Computed values

Q: What does r2SCAN+SOC give for MgRh$_2$Si (space group P4/mmm)?
A: The density of states within about 0.4 eV of the Fermi level is 0.333 states/eV per atom.

Q: What does AM05 give for MgCu5 (space group P6/mmm)?
A: The density of states within about 0.4 eV of the Fermi level is 0.321 states/eV per atom.

Q: What does optB88-vdW give for Mg7In (space group Fm-3m) (remark: doubtful)?
A: The density of states within about 0.4 eV of the Fermi level is 0.425 states/eV per atom.

Task: estimate the DFT-r2SCAN result for a substitutional vanadium impurity at the Sc site (next to 4 As and 2 Se) in Sc$_5$As$_2$Se$_2$ (space group Cmce) (substituted fraction x = 1/20).
Answer: density of states within about 0.4 eV of the Fermi level 0.710 states/eV per atom

Task: estimate the DFT-PBEsol result for Sn substituting for Mg (next to 3 Ga, 2 Mg and 3 Zn) in Mg10Zn3Ga3 (space group P-62m) (1 in 20) (remark: doubtful).
Answer: density of states within about 0.4 eV of the Fermi level 0.342 states/eV per atom

Task: estimate the DFT-r2SCAN result for Mo$_2$GaC MAX phase.
Answer: density of states within about 0.4 eV of the Fermi level 0.549 states/eV per atom

Task: estimate the DFT-HSE06 result for a substitutional Ni impurity at the Rh site in TaMn$_4$Rh (space group F$\bar{4}$3m) (substituted fraction x = 1/4) (remark: doubtful: the cell isn't fully relaxed).
Answer: density of states within about 0.4 eV of the Fermi level 0.676 states/eV per atom

Q: What does DFT-HSE06 give for UAsTe (space group P4/nmm)?
A: The density of states within about 0.4 eV of the Fermi level is 0.456 states/eV per atom, the spin polarisation near the Fermi level is 49.96 % and the largest spin moment on one atom is 2.033 μB.
Experiment gives UAsTe (UGeTe type, I4/mmm) an ordered moment of 1.6 μB (for U).

Q: What does rVV10 give for a substitutional vanadium impurity at the Hf site in HfSnSe$_2$Te$_2$ (space group P$\bar{3}$m1) (substituted fraction x = 1/4)?
A: The density of states within about 0.4 eV of the Fermi level is 0.332 states/eV per atom, the spin polarisation near the Fermi level is 31.37 % and the largest spin moment on one atom is 1.649 μB.

Task: estimate the DFT (LDA) result for Ag$_4$GaSn (space group C2/m).
Answer: density of states within about 0.4 eV of the Fermi level 0.292 states/eV per atom

Task: estimate the HSEsol result for a substitutional Ni impurity at the Pd site (site 2 of 3) in Ba$_2$Pd$_4$SnSb$_3$ (space group C222) (substituted fraction x = 1/12).
Answer: density of states within about 0.4 eV of the Fermi level 0.416 states/eV per atom

Task: estimate the r2SCAN+SOC result for neutral C on the N site in Ti$_4$NbC$_3$N$_2$ (space group R$\bar{3}$m) (40 atoms per supercell).
Answer: density of states within about 0.4 eV of the Fermi level 0.287 states/eV per atom

Task: estimate the DFT-r2SCAN result for a substitutional Au impurity at the Ag site in AgCu$_7$ (space group Fmmm) (substituted fraction x = 1/4).
Answer: density of states within about 0.4 eV of the Fermi level 0.285 states/eV per atom

Task: estimate the DFT-HSE06 result for Cu$_{15}$In$_4$ (space group P4/mmm).
Answer: density of states within about 0.4 eV of the Fermi level 0.250 states/eV per atom

Q: What does r2SCAN+D3(BJ) give for Zr$_2$TiSe$_3$Te$_3$ (space group Cm)?
A: The density of states within about 0.4 eV of the Fermi level is 0.255 states/eV per atom.

Q: What does DFT-PBEsol give for a substitutional Nb impurity at the Ru site in BaSrRu$_2$O$_6$ (space group I$\bar{4}$2m) (substituted fraction x = 1/6)?
A: The density of states within about 0.4 eV of the Fermi level is 0.487 states/eV per atom, the spin polarisation near the Fermi level is -13.70 %, the net spin moment of the cell is 7.564 μB and the largest spin moment on one atom is 0.929 μB.

Q: What does N12 give for a neutral Ca vacancy (20-fold site) in Ca3Pt6B2Si (space group C2/m) (36-atom cell)?
A: The density of states within about 0.4 eV of the Fermi level is 0.317 states/eV per atom.

Task: estimate the SOGGA result for a neutral Ti vacancy (site 2 of 5) in Ti$_{12}$ZnGa$_3$ (space group P4/mmm) (32 atoms per supercell).
Answer: density of states within about 0.4 eV of the Fermi level 1.153 states/eV per atom

Q: What does DFT-r2SCAN give for LaYBi (space group P4/nmm)?
A: The density of states within about 0.4 eV of the Fermi level is 0.886 states/eV per atom, the shear modulus (Hill average) is 31.96 GPa, the Young's modulus (Hill average) is 80.27 GPa, the elastic constant C11 is 87.93 GPa, the elastic constant C12 is 46.49 GPa and the elastic constant C13 is 26.26 GPa.

Q: What does DFT-PBEsol give for Ba2DyNbO6 (space group Fm-3m)?
A: The density of states within about 0.4 eV of the Fermi level is 0.455 states/eV per atom, the spin polarisation near the Fermi level is -99.90 % and the largest spin moment on one atom is 4.831 μB.

Q: What does DFT-r2SCAN give for Pd2In3 (space group P-3m1) (remark: doubtful)?
A: The density of states within about 0.4 eV of the Fermi level is 0.302 states/eV per atom.

Q: What does v2-sregTM give for Ag$_8$Sn$_3$ (space group C2/m)?
A: The density of states within about 0.4 eV of the Fermi level is 0.311 states/eV per atom.

Task: estimate the DFT-PBEsol result for Sr$_2$MgIr$_3$Sb$_4$ (space group C222).
Answer: density of states within about 0.4 eV of the Fermi level 0.514 states/eV per atom

Q: What does r2SCAN+D3(BJ)+SOC give for a substitutional Bi impurity at the Cu site in dicalcium cuprate (space group Immm) (with 20% bismuth)?
A: The density of states within about 0.4 eV of the Fermi level is 0.157 states/eV per atom.

Q: What does TPSS give for a neutral Sn vacancy in SnGePbSi$_5$ (space group Cm) (32 atoms per supercell)?
A: The density of states within about 0.4 eV of the Fermi level is 0.256 states/eV per atom.

Task: estimate the DFT-r2SCAN result for Nb$_8$V (space group C2/m).
Answer: density of states within about 0.4 eV of the Fermi level 1.385 states/eV per atom

Q: What does OFR2 give for a neutral interstitial H atom in YNi$_4$Cu$_8$ (space group C2/m) (26 atoms per supercell)?
A: The density of states within about 0.4 eV of the Fermi level is 0.581 states/eV per atom.

Q: What does DFT-PBEsol give for ScInCS (space group P2/m)?
A: The density of states within about 0.4 eV of the Fermi level is 0.193 states/eV per atom and the energy of mixing from Sc2CS and In2CS in the R-3m structure is 38.37 meV/atom.

Q: What does HISS give for Pd$_{13}$In$_3$ (space group Amm2)?
A: The density of states within about 0.4 eV of the Fermi level is 0.392 states/eV per atom.

Q: What does HISS give for TaW$_3$Se$_6$Te$_2$ (space group P3m1)?
A: The density of states within about 0.4 eV of the Fermi level is 0.161 states/eV per atom.

Q: What does DFT-r2SCAN give for InGa$_4$PN$_3$Sb (space group Cm)?
A: The density of states within about 0.4 eV of the Fermi level is 0.139 states/eV per atom.

Q: What does DFT-PBEsol give for a substitutional Ir impurity at the Pt site in L12 Pt$_3$Ag (space group Pm$\bar{3}$m) (substituted fraction x = 1/24)?
A: The density of states within about 0.4 eV of the Fermi level is 0.880 states/eV per atom.